Simulation summary

1. orthorhombic HfSnO₄ [Cmmm, No. 65]: Boltzmann equation in r²SCAN Wigner coherence term as a fraction of the total lattice thermal conductivity at 300 K (r2SCAN, Boltzmann transport) 0.95 %, lattice thermal conductivity anisotropy κ_max/κ_min at 300 K (r2SCAN) 1.84, lowest directional κL at 300 K (r2SCAN) 25.27 W m-1 K-1, mean phonon Γ/ω (r2SCAN, 300 K) 1.0 %, isotropic average of the lattice thermal conductivity tensor at 300 K (Boltzmann transport, r2SCAN meta-GGA) 32.90 W m-1 K-1
2. tetragonal GaAlP₂ [P-4m2, No. 115]: Boltzmann equation in r²SCAN Wigner coherence term as a fraction of the total lattice thermal conductivity at 300 K (r2SCAN, Boltzmann transport) 0.10 %, ratio of κL in the most conductive direction to that in the least conductive at 300 K (Boltzmann transport, r²SCAN) 1.32, smallest principal value of the lattice thermal conductivity tensor at 300 K from the Boltzmann transport equation with r²SCAN 43.36 W m-1 K-1, average phonon broadening relative to mode frequency at 300 K from the BTE with the r2SCAN functional 0.44 %, orientationally averaged κ_lat at 300 K from r2SCAN 52.6 W m-1 K-1
3. monoclinic SbS₂ [C2/m, No. 12]: Boltzmann equation in r²SCAN+rVV10 Wigner coherence term as a fraction of the total lattice thermal conductivity at 300 K (r2SCAN, Boltzmann transport) 16.26 %, average phonon broadening relative to mode frequency at 300 K from the BTE with the r2SCAN functional 6.67 %, average lattice thermal conductivity at 300 K (r2SCAN+rVV10) 1.78 W m-1 K-1
4. Ga2Te5 [I4/m]: Boltzmann equation in r²SCAN+rVV10 Wigner coherence term as a fraction of the total lattice thermal conductivity at 300 K (r2SCAN, Boltzmann transport) 1.52 %, r2SCAN+rVV10 anisotropy ratio (max/min) of the lattice thermal conductivity at 300 K 1.68, smallest principal value of the lattice thermal conductivity tensor at 300 K from r²SCAN with van der Waals interactions 2.54 W m-1 K-1, average frequency-normalised phonon broadening at 300 K from r2SCAN including dispersion interactions 1.2 %, isotropic average of the lattice thermal conductivity tensor at 300 K (Boltzmann transport, r2SCAN meta-GGA) 3.12 W m-1 K-1